Relaxed structures from a DFT study of these cases:
- H2O adsorbed on a full inhibitor layer of butylphosphonic acid (bound by BuPO3H2 + OH* → PC4H10O3* + H2O; 1.4 per nm²) on amorphous WO3 with 4.1 OH per nm² (a model of tungsten's native oxide)
- the reaction C4H10O3P* + H2O → BuPO3H2 + OH* at a full inhibitor layer of butylphosphonic acid (bound by BuPO3H2 + OH* → PC4H10O3* + H2O; 1.4 per nm²) on amorphous WO3 with 4.1 OH per nm² (a model of tungsten's native oxide)

They can include metastable forms and reference structures, such as a clean host or a free molecule. Learned potentials proposed many of the starting structures, and made any amorphous part.

A slab (C8H26O80P2W24), relaxed in r2SCAN+rVV10 with the first 41 atoms held:
140
Lattice="13 0 0 -6.5 11.2583 0 0 0 30" pbc="T T F"
O 9.265 6.312 6
O 4.03 7.802 6.834
O 5.083 1.396 6.901
O 6.802 7.093 6.995
W 8.525 6.497 7.505
O 9.619 2.319 7.848
W 5.19 7.299 7.954
O -4.59 11.031 8.09
O 8.461 4.839 8.161
O -3.351 7.589 8.39
W 5.209 1.922 8.495
O -0.436 8.037 8.541
O 4.078 3.421 8.591
O 6.772 2.964 8.651
O 0 2.267 8.779
O 4.562 5.848 8.786
O 1.914 5.646 9.039
W 8.707 3.062 9.056
O 5.324 8.605 9.173
O 6.236 0.538 9.312
O -2.498 9.727 9.434
O 3.776 1.086 9.534
O 7.17 6.813 9.628
W -1.751 8.041 9.59
W 3.143 4.679 9.686
W -3.952 10.958 9.659
O -5.116 9.355 10.006
O -2.032 6.262 10.066
O 8.383 1.628 10.191
O 9.856 3.882 10.182
O 2.038 3.284 10.321
W 0.402 2.379 10.408
O 1.269 0.734 10.642
W 6.707 8.163 10.662
O -0.513 4.042 10.75
W 7.045 0.512 11.014
O 11.819 1.503 11.228
O 2.555 7.682 11.188
O 1.342 10.29 11.179
O 3.686 5.254 11.291
O -0.996 8.367 11.286
O 5.694 9.826 11.318
W -1.935 4.958 11.429
O 5.254 7.306 11.638
O 5.397 0.18 11.746
O -3.486 10.391 11.753
O 9.228 5.719 11.976
O 7.724 7.873 12.202
W 5.101 11.232 12.198
W 3.568 7.04 12.381
O 3.257 1.706 12.513
O 7.239 1.744 12.493
O -1.018 6.088 12.453
O 3.444 10.979 12.682
O 0.64 2.678 12.792
O 10.556 3.714 12.774
W 3.869 0.175 12.91
W -0.748 8.189 13.222
W 8.77 6.784 13.347
O -2.727 7.729 13.27
O 1.011 8.774 13.325
O 2.302 6.036 13.49
O 3.565 8.457 13.581
O 12.552 0.005 13.672
O -1.4 9.738 13.678
O 7.227 5.927 14.047
O 4.601 5.85 14.082
O 5.279 0.99 14.174
O 7.948 0.064 14.349
W 6.793 1.925 14.294
O 6.108 3.52 14.335
O 2.628 3.521 14.428
W 2.332 9.788 14.381
W 0.765 3.138 14.475
O 9.692 5.463 14.514
O -3.762 10.983 14.452
O 8.648 2.88 14.56
W 10.221 3.704 14.646
O -0.801 4.057 14.637
O -0.62 7.351 14.83
O 10.937 1.843 14.922
O -4.636 8.176 14.896
W 3.008 5.277 15.086
O 3.956 10.479 15.296
W 6.045 5.534 15.44
O 0.484 1.685 15.46
H -0.878 6.709 15.567
W -4.592 9.822 15.58
W 11.777 0.419 15.705
O 1.244 4.649 15.865
O 1.757 9.147 15.882
O 6.733 10.367 16.028
O 2.703 6.751 16.129
O 6.894 1.606 16.192
O 4.389 4.694 16.159
O 5.97 7.049 16.204
H 2.105 7.531 16.166
H 0.512 5.184 16.291
O 10.361 3.992 16.549
O 7.12 4.639 16.614
O -0.878 5.837 16.86
O -3.654 9.787 17
H 4.386 1.721 17.114
H 8.684 6.42 17.137
H 7.443 3.904 17.218
H 1.709 10.727 17.251
O 11.513 0.73 17.36
H 1.921 2.102 17.558
P -1.788 4.867 17.563
H -3.069 7.548 17.65
O 8.395 0.285 17.749
P 7.31 1.432 17.673
C -3.769 6.79 18.007
C 4.631 1.818 18.177
O 7.901 2.694 18.214
H -0.9 11.132 18.202
H 4.908 2.866 18.334
O -0.958 3.863 18.403
C 5.819 0.904 18.501
H 7.77 8.276 18.497
C 2.189 2.305 18.597
C -2.979 5.645 18.636
H 2.384 3.377 18.682
H 6.596 6.067 18.704
H 3.178 0.417 18.91
H 10.663 1.417 18.877
H -1.577 3.168 18.86
C 3.401 1.484 19.014
H 9.361 4.845 18.986
C 8.254 7.431 18.993
H 9.517 2.416 19.067
H 1.316 2.078 19.209
O 10.409 2.194 19.402
H -2.411 5.997 19.505
C 7.181 6.488 19.523
H 6.035 0.896 19.574
H -4.178 7.855 19.829
H 3.628 1.657 20.071
H 7.605 5.659 20.094
H 6.494 7.019 20.184

A slab (C8H26O80P2W24), relaxed in r2SCAN+rVV10 with the first 41 atoms held:
140
Lattice="13 0 0 -6.5 11.2583 0 0 0 30" pbc="T T F"
O 9.265 6.312 6
O 4.03 7.802 6.834
O 5.083 1.396 6.901
O 6.802 7.093 6.995
W 8.525 6.497 7.505
O 9.619 2.319 7.848
W 5.19 7.299 7.954
O -4.59 11.031 8.09
O 8.461 4.839 8.161
O -3.351 7.589 8.39
W 5.209 1.922 8.495
O -0.436 8.037 8.541
O 4.078 3.421 8.591
O 6.772 2.964 8.651
O 0 2.267 8.779
O 4.562 5.848 8.786
O 1.914 5.646 9.039
W 8.707 3.062 9.056
O 5.324 8.605 9.173
O 6.236 0.538 9.312
O -2.498 9.727 9.434
O 3.776 1.086 9.534
O 7.17 6.813 9.628
W -1.751 8.041 9.59
W 3.143 4.679 9.686
W -3.952 10.958 9.659
O -5.116 9.355 10.006
O -2.032 6.262 10.066
O 8.383 1.628 10.191
O 9.856 3.882 10.182
O 2.038 3.284 10.321
W 0.402 2.379 10.408
O 1.269 0.734 10.642
W 6.707 8.163 10.662
O -0.513 4.042 10.75
W 7.045 0.512 11.014
O 11.819 1.503 11.228
O 2.555 7.682 11.188
O 1.342 10.29 11.179
O 3.686 5.254 11.291
O -0.996 8.367 11.286
O 5.688 9.839 11.307
W -1.932 4.961 11.419
O 5.266 7.317 11.64
O 5.396 0.178 11.754
O -3.485 10.383 11.766
O 9.24 5.716 11.988
O 7.758 7.891 12.191
W 5.114 11.235 12.209
O -1.011 6.082 12.449
W 3.566 7.042 12.39
O 7.246 1.718 12.51
O 3.258 1.682 12.552
O 0.641 2.687 12.744
O 10.555 3.691 12.741
O 3.459 10.995 12.695
W 3.88 0.149 12.93
W -0.737 8.172 13.217
W 8.752 6.785 13.344
O -2.706 7.69 13.337
O 1.007 8.776 13.313
O 2.274 6.071 13.48
O 3.58 8.477 13.575
O -1.395 9.717 13.679
O 6.085 11.21 13.684
O 4.584 5.846 14.03
O 7.234 5.936 14.022
O 5.298 0.964 14.207
W 6.812 1.901 14.314
O 6.138 3.497 14.338
O 7.948 0.043 14.4
W 0.788 3.148 14.428
O 2.642 3.536 14.363
W 2.334 9.765 14.404
O 8.676 2.824 14.541
O 9.693 5.416 14.532
O -3.73 10.943 14.492
W 10.227 3.685 14.596
O -0.798 4.045 14.622
O 10.988 1.792 14.784
O -0.549 7.322 14.835
O -4.662 8.163 14.894
W 3.044 5.282 15.05
O 0.539 1.685 15.399
O 3.965 10.483 15.363
W 6.083 5.534 15.479
H -0.889 6.659 15.481
W 11.799 0.422 15.649
W -4.592 9.792 15.606
O 1.266 4.625 15.839
O 1.762 9.045 15.847
O 4.415 4.68 16.128
O 2.734 6.717 16.14
O 6.743 10.38 16.057
O 6.935 1.639 16.25
O 5.961 7.07 16.211
H 2.143 7.509 16.157
H 0.534 5.137 16.281
O 10.365 3.822 16.544
O 7.157 4.676 16.58
O -0.887 5.667 16.93
O -3.674 9.696 17.037
H 4.204 1.607 17.076
O 11.627 0.952 17.291
H 8.832 6.395 17.311
H 1.681 1.826 17.564
H 7.423 3.742 17.577
P -1.785 4.655 17.566
P 7.18 1.571 17.758
H -0.947 2.682 17.922
H -2.835 7.372 17.916
O 8.306 0.567 18.067
C 4.429 1.775 18.135
H 4.608 2.851 18.245
C -3.596 6.647 18.21
H -0.92 11.188 18.247
O 7.565 2.968 18.29
O -0.992 3.546 18.379
C 5.683 0.986 18.516
C 1.956 2.07 18.593
H 9.041 0.862 18.719
H 2.06 3.156 18.656
C -2.903 5.387 18.741
H 6.66 6.226 18.695
H 3.104 0.277 18.915
H 10.909 0.992 18.915
H 8.131 8.236 18.852
C 3.239 1.36 18.994
H 9.375 4.615 19.021
H 1.125 1.778 19.238
C 8.47 7.274 19.244
H 5.857 1.023 19.598
O 10.228 1.17 19.593
H -2.305 5.623 19.629
C 7.258 6.417 19.588
H 10.315 2.112 19.776
H 3.469 1.573 20.044
H 7.541 5.452 20.015
H -3.957 7.498 20.152
H 6.619 6.92 20.316

A slab (C8H24O79P2W24), relaxed in r2SCAN+rVV10 with the first 41 atoms held:
137
Lattice="13 0 0 -6.5 11.2583 0 0 0 30" pbc="T T F"
O 9.265 6.312 6
O 4.03 7.802 6.834
O 5.083 1.396 6.901
O 6.802 7.093 6.995
W 8.525 6.497 7.505
O 9.619 2.319 7.848
W 5.19 7.299 7.954
O -4.59 11.031 8.09
O 8.461 4.839 8.161
O -3.351 7.589 8.39
W 5.209 1.922 8.495
O -0.436 8.037 8.541
O 4.078 3.421 8.591
O 6.772 2.964 8.651
O 0 2.267 8.779
O 4.562 5.848 8.786
O 1.914 5.646 9.039
W 8.707 3.062 9.056
O 5.324 8.605 9.173
O 6.236 0.538 9.312
O -2.498 9.727 9.434
O 3.776 1.086 9.534
O 7.17 6.813 9.628
W -1.751 8.041 9.59
W 3.143 4.679 9.686
W -3.952 10.958 9.659
O -5.116 9.355 10.006
O -2.032 6.262 10.066
O 8.383 1.628 10.191
O 9.856 3.882 10.182
O 2.038 3.284 10.321
W 0.402 2.379 10.408
O 1.269 0.734 10.642
W 6.707 8.163 10.662
O -0.513 4.042 10.75
W 7.045 0.512 11.014
O 11.819 1.503 11.228
O 2.555 7.682 11.188
O 1.342 10.29 11.179
O 3.686 5.254 11.291
O -0.996 8.367 11.286
O 5.694 9.837 11.306
W -1.931 4.963 11.416
O 5.264 7.31 11.639
O 5.395 0.175 11.755
O -3.487 10.383 11.77
O 9.239 5.729 11.98
O 7.75 7.887 12.189
W 5.124 11.232 12.213
W 3.569 7.035 12.382
O 7.241 1.717 12.511
O -1.017 6.089 12.45
O 3.266 1.68 12.557
O 10.553 3.702 12.733
O 3.468 10.975 12.689
O 0.643 2.664 12.765
W 3.881 0.145 12.936
W -0.732 8.167 13.219
W 8.755 6.789 13.341
O -2.72 7.705 13.346
O 1.015 8.75 13.297
O 2.291 6.05 13.485
O 3.589 8.456 13.576
O -1.385 9.716 13.677
O 6.091 11.195 13.688
O 4.595 5.823 14.038
O 7.224 5.921 14.009
O 5.294 0.959 14.224
W 6.811 1.889 14.325
O 7.941 0.023 14.36
W 0.774 3.136 14.447
O 2.634 3.514 14.384
O 6.138 3.489 14.365
W 2.335 9.754 14.385
O 8.679 2.838 14.525
O 9.684 5.426 14.525
O -3.744 10.943 14.498
W 10.228 3.691 14.591
O -0.794 4.061 14.604
O 10.985 1.795 14.735
O -0.562 7.323 14.835
O 8.268 8.193 14.858
W 3.027 5.262 15.062
O 3.955 10.483 15.331
O 0.493 1.691 15.442
W 6.054 5.546 15.433
H -0.868 6.662 15.506
W -4.64 9.807 15.601
W 11.764 0.439 15.665
O 1.262 4.622 15.845
O 1.762 9.041 15.834
O 4.412 4.676 16.132
O 2.728 6.71 16.136
O 6.709 10.424 16.108
O 7.03 1.613 16.222
O 5.93 7.081 16.153
H 2.14 7.504 16.156
H 0.525 5.138 16.292
O 10.39 3.83 16.524
O 7.153 4.716 16.589
O -0.851 5.679 16.906
O -3.708 9.647 17.014
H 4.592 1.339 17.105
O 11.402 0.978 17.274
H 7.478 3.96 17.287
H 2.127 1.367 17.412
H 8.922 6.385 17.366
P -1.714 4.63 17.543
H 9.561 0.895 17.742
P 7.474 1.604 17.711
O 8.648 0.579 17.895
H -1.079 2.601 17.999
H -2.742 7.337 17.999
C 4.774 1.549 18.164
O 7.838 2.991 18.155
O -0.825 3.52 18.226
H 4.856 2.638 18.252
C -3.502 6.602 18.273
H -0.421 11.073 18.366
C 2.276 1.632 18.463
H 2.264 2.724 18.524
C 6.094 0.887 18.58
H 6.709 6.294 18.696
C -2.805 5.326 18.761
H -2.951 11.221 18.935
C 3.586 1.055 18.98
H 1.419 1.256 19.024
H 9.483 4.543 19.035
H -4.726 8.196 19
C 8.569 7.197 19.332
H -2.186 5.539 19.64
C 7.32 6.364 19.598
H 6.284 1.01 19.651
H 7.562 5.347 19.914
H 3.726 1.325 20.032
H -3.866 7.336 20.261
H 6.71 6.817 20.38

A slab (C4H15O77PW24), relaxed in r2SCAN+rVV10 with the first 41 atoms held:
121
Lattice="13 0 0 -6.5 11.2583 0 0 0 30" pbc="T T F"
O 9.265 6.312 6
O 4.03 7.802 6.834
O 5.083 1.396 6.901
O 6.802 7.093 6.995
W 8.525 6.497 7.505
O 9.619 2.319 7.848
W 5.19 7.299 7.954
O -4.59 11.031 8.09
O 8.461 4.839 8.161
O -3.351 7.589 8.39
W 5.209 1.922 8.495
O -0.436 8.037 8.541
O 4.078 3.421 8.591
O 6.772 2.964 8.651
O 0 2.267 8.779
O 4.562 5.848 8.786
O 1.914 5.646 9.039
W 8.707 3.062 9.056
O 5.324 8.605 9.173
O 6.236 0.538 9.312
O -2.498 9.727 9.434
O 3.776 1.086 9.534
O 7.17 6.813 9.628
W -1.751 8.041 9.59
W 3.143 4.679 9.686
W -3.952 10.958 9.659
O -5.116 9.355 10.006
O -2.032 6.262 10.066
O 8.383 1.628 10.191
O 9.856 3.882 10.182
O 2.038 3.284 10.321
W 0.402 2.379 10.408
O 1.269 0.734 10.642
W 6.707 8.163 10.662
O -0.513 4.042 10.75
W 7.045 0.512 11.014
O 11.819 1.503 11.228
O 2.555 7.682 11.188
O 1.342 10.29 11.179
O 3.686 5.254 11.291
O -0.996 8.367 11.286
O 5.706 9.829 11.323
W -1.941 4.928 11.463
O 5.267 7.293 11.635
O 5.388 0.197 11.756
O -3.489 10.41 11.778
O 9.225 5.748 11.992
O 7.736 7.892 12.197
W 5.137 11.234 12.221
O -1.014 6.106 12.449
W 3.577 7.024 12.361
O 7.221 1.734 12.508
O 3.248 1.699 12.635
O 3.484 10.952 12.689
O 10.589 3.755 12.78
O 0.631 2.821 12.904
W 3.881 0.154 12.957
W -0.73 8.155 13.175
W 8.748 6.792 13.353
O -2.722 7.706 13.394
O 0.999 8.635 13.357
O 2.348 5.983 13.457
O 3.578 8.421 13.583
O -1.368 9.706 13.651
O 6.109 11.24 13.688
O 4.626 5.796 14.05
O 7.22 5.893 14.01
O 5.307 0.938 14.238
W 6.823 1.875 14.326
O 1.435 11.228 14.307
W 2.39 9.748 14.422
O 8.645 2.855 14.483
O 6.129 3.463 14.458
O -3.721 10.931 14.522
W 0.71 3.244 14.582
O 9.666 5.473 14.589
O 10.933 1.789 14.756
O 2.587 3.482 14.773
W 10.168 3.718 14.775
O -0.923 4.082 14.802
O -0.607 7.169 14.839
O 8.227 8.207 14.852
H -1.423 6.691 15.049
W 3.075 5.309 15.091
O 3.966 10.452 15.295
H 0.467 5.799 15.411
O 1.094 5.051 15.55
W 6.074 5.571 15.457
O 0.398 1.781 15.55
W -4.649 9.808 15.617
W 11.747 0.471 15.689
O 1.781 9.029 15.858
O 5.932 7.129 16.111
O 6.718 10.472 16.115
O 7.112 1.508 16.21
O 4.453 4.723 16.187
O 2.87 6.772 16.159
H 2.278 7.574 16.179
O 10.165 3.701 16.604
O 7.189 4.806 16.665
O -3.728 9.621 17.032
H 4.751 1.525 17.091
H 9.463 3.364 17.248
H 7.533 4.034 17.227
O 11.277 0.865 17.292
H 2.311 1.586 17.263
P 7.606 1.539 17.678
H 9.611 0.648 17.789
O 8.661 0.408 17.901
O 8.169 2.903 18.007
C 4.902 1.759 18.15
H 5.012 2.848 18.21
C 2.398 1.894 18.308
H 2.409 2.988 18.326
H -0.413 11.239 18.541
C 6.18 1.068 18.635
H 1.501 1.557 18.83
H 3.61 0.226 18.916
C 3.665 1.319 18.924
H 6.393 1.289 19.684
H 3.753 1.625 19.972

A slab (C8H24O79P2W24), relaxed in r2SCAN+rVV10 with the first 41 atoms held:
137
Lattice="13 0 0 -6.5 11.2583 0 0 0 30" pbc="T T F"
O 9.265 6.312 6
O 4.03 7.802 6.834
O 5.083 1.396 6.901
O 6.802 7.093 6.995
W 8.525 6.497 7.505
O 9.619 2.319 7.848
W 5.19 7.299 7.954
O -4.59 11.031 8.09
O 8.461 4.839 8.161
O -3.351 7.589 8.39
W 5.209 1.922 8.495
O -0.436 8.037 8.541
O 4.078 3.421 8.591
O 6.772 2.964 8.651
O 0 2.267 8.779
O 4.562 5.848 8.786
O 1.914 5.646 9.039
W 8.707 3.062 9.056
O 5.324 8.605 9.173
O 6.236 0.538 9.312
O -2.498 9.727 9.434
O 3.776 1.086 9.534
O 7.17 6.813 9.628
W -1.751 8.041 9.59
W 3.143 4.679 9.686
W -3.952 10.958 9.659
O -5.116 9.355 10.006
O -2.032 6.262 10.066
O 8.383 1.628 10.191
O 9.856 3.882 10.182
O 2.038 3.284 10.321
W 0.402 2.379 10.408
O 1.269 0.734 10.642
W 6.707 8.163 10.662
O -0.513 4.042 10.75
W 7.045 0.512 11.014
O 11.819 1.503 11.228
O 2.555 7.682 11.188
O 1.342 10.29 11.179
O 3.686 5.254 11.291
O -0.996 8.367 11.286
O 5.698 9.841 11.306
W -1.932 4.962 11.416
O 5.265 7.315 11.638
O 5.404 0.178 11.766
O -3.482 10.392 11.776
O 9.237 5.726 11.987
O 7.755 7.891 12.186
W 5.127 11.234 12.216
W 3.566 7.033 12.385
O 7.239 1.741 12.5
O -1.018 6.089 12.451
O 3.28 1.686 12.564
O 10.555 3.701 12.734
O 3.47 10.977 12.687
O 0.644 2.668 12.769
W 3.884 0.148 12.946
W -0.747 8.164 13.221
W 8.744 6.788 13.344
O 1.005 8.758 13.299
O -2.719 7.701 13.354
O 2.281 6.056 13.476
O 3.583 8.463 13.575
O -1.393 9.716 13.682
O 6.094 11.195 13.692
O 4.591 5.833 14.032
O 7.231 5.936 14.025
O 5.313 0.959 14.233
W 6.827 1.898 14.307
O 7.947 0.036 14.352
O 2.64 3.52 14.38
O 6.143 3.49 14.362
W 2.326 9.753 14.373
O 8.686 2.837 14.528
W 0.781 3.142 14.45
O 9.692 5.426 14.531
O -3.743 10.958 14.507
W 10.235 3.697 14.592
O -0.793 4.063 14.609
O 10.99 1.796 14.732
O -0.557 7.323 14.837
O -4.729 8.209 14.858
W 3.046 5.271 15.051
O 3.955 10.489 15.328
O 0.497 1.699 15.448
W 6.079 5.532 15.483
H -0.861 6.659 15.507
W -4.641 9.818 15.606
W 11.76 0.441 15.664
O 1.269 4.633 15.835
O 1.763 9.056 15.833
O 4.416 4.677 16.136
O 2.742 6.718 16.128
H 2.147 7.505 16.148
O 6.708 10.433 16.117
O 7.055 1.615 16.237
O 5.956 7.066 16.214
H 0.534 5.146 16.282
O 10.391 3.827 16.534
O 7.172 4.682 16.576
O -0.851 5.681 16.905
O -3.71 9.661 17.021
H 4.607 1.351 17.124
O 11.379 0.982 17.273
H 2.133 1.43 17.446
H 8.881 6.307 17.357
H 7.572 3.776 17.478
P -1.708 4.632 17.544
H 9.588 0.894 17.733
P 7.479 1.581 17.706
H -2.8 7.322 17.928
O 8.674 0.611 17.955
H -1.071 2.606 17.997
C 4.792 1.572 18.18
O 7.844 2.993 18.178
O -0.82 3.523 18.233
C -3.534 6.577 18.243
H 4.885 2.662 18.253
H -0.421 11.084 18.41
C 2.298 1.701 18.493
H 2.309 2.793 18.545
C 6.106 0.902 18.605
C -2.791 5.34 18.764
H 6.729 6.131 18.754
H 8.184 8.148 18.912
H 3.544 0.011 18.964
C 3.601 1.103 19.005
H 1.439 1.348 19.066
H 9.525 4.552 19.088
C 8.537 7.186 19.293
H -2.158 5.602 19.619
C 7.339 6.312 19.641
H 6.305 1.042 19.672
H 7.639 5.343 20.045
H 3.752 1.375 20.055
H -3.883 7.409 20.196
H 6.708 6.797 20.388

A slab (C8H26O80P2W24), relaxed in r2SCAN+rVV10 with the first 41 atoms held:
140
Lattice="13 0 0 -6.5 11.2583 0 0 0 30" pbc="T T F"
O 9.265 6.312 6
O 4.03 7.802 6.834
O 5.083 1.396 6.901
O 6.802 7.093 6.995
W 8.525 6.497 7.505
O 9.619 2.319 7.848
W 5.19 7.299 7.954
O -4.59 11.031 8.09
O 8.461 4.839 8.161
O -3.351 7.589 8.39
W 5.209 1.922 8.495
O -0.436 8.037 8.541
O 4.078 3.421 8.591
O 6.772 2.964 8.651
O 0 2.267 8.779
O 4.562 5.848 8.786
O 1.914 5.646 9.039
W 8.707 3.062 9.056
O 5.324 8.605 9.173
O 6.236 0.538 9.312
O -2.498 9.727 9.434
O 3.776 1.086 9.534
O 7.17 6.813 9.628
W -1.751 8.041 9.59
W 3.143 4.679 9.686
W -3.952 10.958 9.659
O -5.116 9.355 10.006
O -2.032 6.262 10.066
O 8.383 1.628 10.191
O 9.856 3.882 10.182
O 2.038 3.284 10.321
W 0.402 2.379 10.408
O 1.269 0.734 10.642
W 6.707 8.163 10.662
O -0.513 4.042 10.75
W 7.045 0.512 11.014
O 11.819 1.503 11.228
O 2.555 7.682 11.188
O 1.342 10.29 11.179
O 3.686 5.254 11.291
O -0.996 8.367 11.286
O 5.702 9.848 11.291
W -1.926 4.954 11.432
O 5.269 7.317 11.639
O 5.403 0.172 11.768
O -3.487 10.404 11.785
O 9.237 5.711 12.037
O 7.761 7.891 12.193
W 5.143 11.232 12.219
W 3.567 7.028 12.381
O 7.205 1.769 12.476
O -1.015 6.102 12.452
O 3.288 1.697 12.576
O 10.619 3.706 12.745
O 3.485 10.955 12.678
O 0.619 2.685 12.798
W 3.888 0.155 12.953
W -0.751 8.163 13.219
O 1.009 8.77 13.258
W 8.73 6.8 13.359
O -2.723 7.688 13.39
O 2.283 6.048 13.482
O 3.583 8.449 13.571
O -1.401 9.715 13.676
O 6.129 11.151 13.684
O 4.599 5.823 14.039
O 7.242 5.934 14.061
O 5.326 0.964 14.241
O 7.947 0.043 14.314
W 6.84 1.914 14.291
W 2.307 9.75 14.333
O 8.689 2.836 14.417
O 2.624 3.522 14.411
O 6.145 3.499 14.402
W 0.757 3.158 14.477
O -3.742 10.971 14.52
O 11.025 1.762 14.627
W 10.23 3.699 14.625
O 9.698 5.407 14.623
O -0.794 4.103 14.678
O -0.527 7.361 14.824
O -4.754 8.239 14.858
W 3.057 5.273 15.052
O 3.951 10.465 15.294
O 0.488 1.71 15.469
W 6.084 5.538 15.521
W 11.734 0.431 15.628
W -4.659 9.842 15.615
H -0.677 6.884 15.697
O 1.745 9.058 15.8
O 1.285 4.634 15.901
O 2.744 6.728 16.124
H 2.166 7.53 16.105
O 6.694 10.461 16.144
O 7.143 1.631 16.217
O 4.417 4.685 16.16
O 5.929 7.085 16.216
H 0.613 5.266 16.27
O 10.346 3.538 16.535
O 7.183 4.721 16.628
H 10.732 2.743 16.958
O -0.477 6.201 17.035
O -3.727 9.674 17.031
H 4.647 1.776 17.056
O 11.248 1.021 17.196
H 2.181 2.225 17.363
H 7.614 3.791 17.524
H 10.181 4.73 17.64
P 7.483 1.602 17.705
H 9.537 0.789 17.781
O 8.609 0.576 18.032
C 4.814 1.869 18.134
O 7.894 2.996 18.192
H 5.03 2.927 18.319
H 0.432 4.189 18.329
O -2.604 5.446 18.302
P -1.081 5.756 18.333
H -0.62 11.225 18.255
C 2.36 2.335 18.435
H -1.323 8.66 18.383
C 6.025 1.014 18.534
H 2.568 3.393 18.631
H 3.316 0.422 18.671
O -0.373 4.413 18.816
C 3.54 1.474 18.871
H 1.445 2.052 18.96
H -2.736 8.026 19.194
C -1.675 8.25 19.334
H 6.207 1.052 19.612
C -0.916 6.954 19.635
H 0.155 7.144 19.759
H 3.694 1.568 19.951
H -2.029 10.203 20.114
C -1.515 9.293 20.437
H -0.456 9.555 20.541
H -1.275 6.478 20.551
H -3.123 8.557 21.69
C -2.077 8.858 21.785
H -1.525 8.016 22.206
H -2.027 9.671 22.51

A slab (C4H15O77PW24), relaxed in r2SCAN+rVV10 with the first 41 atoms held:
121
Lattice="13 0 0 -6.5 11.2583 0 0 0 30" pbc="T T F"
O 9.265 6.312 6
O 4.03 7.802 6.834
O 5.083 1.396 6.901
O 6.802 7.093 6.995
W 8.525 6.497 7.505
O 9.619 2.319 7.848
W 5.19 7.299 7.954
O -4.59 11.031 8.09
O 8.461 4.839 8.161
O -3.351 7.589 8.39
W 5.209 1.922 8.495
O -0.436 8.037 8.541
O 4.078 3.421 8.591
O 6.772 2.964 8.651
O 0 2.267 8.779
O 4.562 5.848 8.786
O 1.914 5.646 9.039
W 8.707 3.062 9.056
O 5.324 8.605 9.173
O 6.236 0.538 9.312
O -2.498 9.727 9.434
O 3.776 1.086 9.534
O 7.17 6.813 9.628
W -1.751 8.041 9.59
W 3.143 4.679 9.686
W -3.952 10.958 9.659
O -5.116 9.355 10.006
O -2.032 6.262 10.066
O 8.383 1.628 10.191
O 9.856 3.882 10.182
O 2.038 3.284 10.321
W 0.402 2.379 10.408
O 1.269 0.734 10.642
W 6.707 8.163 10.662
O -0.513 4.042 10.75
W 7.045 0.512 11.014
O 11.819 1.503 11.228
O 2.555 7.682 11.188
O 1.342 10.29 11.179
O 3.686 5.254 11.291
O -0.996 8.367 11.286
O 5.709 9.845 11.313
W -1.937 4.937 11.449
O 5.278 7.308 11.642
O 5.396 0.182 11.763
O -3.487 10.425 11.788
O 9.239 5.735 12.031
O 7.769 7.902 12.185
W 5.15 11.237 12.231
O -1.013 6.104 12.442
W 3.569 7.025 12.373
O 7.212 1.748 12.485
O 3.284 1.718 12.623
O 3.498 10.952 12.699
O 10.608 3.731 12.771
O 0.664 2.81 12.854
W 3.89 0.168 12.964
W -0.741 8.156 13.186
O 2.344 6.001 13.444
W 8.723 6.807 13.362
O 0.985 8.664 13.366
O -2.709 7.674 13.454
O 3.572 8.444 13.579
O -1.392 9.701 13.661
O 6.14 11.199 13.694
O 7.25 5.913 14.046
O 4.637 5.828 14.055
O 5.336 0.936 14.241
W 6.84 1.907 14.3
O 1.449 11.254 14.32
O 8.652 2.846 14.409
O 6.114 3.477 14.396
W 2.384 9.756 14.418
W 0.747 3.261 14.53
O -3.723 10.969 14.531
O 10.975 1.766 14.646
O 9.681 5.443 14.642
O 2.628 3.497 14.71
W 10.184 3.717 14.695
O -0.881 4.094 14.735
O -0.566 7.169 14.842
O 8.193 8.258 14.819
W 3.138 5.311 15.081
H -1.379 6.693 15.072
O 3.976 10.471 15.317
H 0.514 5.796 15.394
O 0.422 1.803 15.504
O 1.14 5.048 15.532
W 11.755 0.49 15.649
W 6.149 5.498 15.555
W -4.662 9.841 15.611
O 1.793 9.052 15.867
O 7.135 1.611 16.219
O 4.477 4.688 16.202
O 2.917 6.775 16.155
H 2.301 7.548 16.195
O 6.716 10.515 16.152
O 6.027 7.042 16.262
O 10.262 3.545 16.548
O 7.272 4.661 16.604
H 4.626 1.299 17.02
O -3.725 9.608 17.009
H 10.722 2.862 17.067
O 11.262 1.038 17.222
H 2.18 1.391 17.256
H 7.676 3.692 17.582
P 7.49 1.515 17.704
H 9.582 0.79 17.76
O 8.657 0.519 17.965
C 4.79 1.525 18.079
H 4.898 2.614 18.146
O 7.86 2.905 18.245
C 2.294 1.671 18.307
H 2.308 2.763 18.35
H -0.45 11.021 18.33
C 6.081 0.835 18.539
H 1.409 1.322 18.841
C 3.574 1.079 18.879
H -2.988 11.246 18.862
H 6.245 0.96 19.613
H 3.693 1.375 19.927
